First-principles data

We ran ωB97X-D3(BJ) on gaseous Mo(cod)(CO)4⁻ (doublet, anion of: tetracarbonyl(1,5-cyclooctadiene)molybdenum) and found that its zero point energy (ZPE) is 5.836 eV.

When an As-for-Al substitution (AsAl) in w-AlN (charge -3, spin 1/2, about C1 symmetry, nucleus: Al with 4 N at 1.87 to 1.95 Å and 1 As at 2.52 Å, 2.52 Å from the atom with the most spin) is calculated with PBEsol on HSE06 geometries (remark: this charge is never the stable one), the aluminum-27 nuclear quadrupole coupling eQV_zz/h is -4.21 MHz and the net unpaired spin inside the atomic Voronoi polyhedron is 0.085 electrons.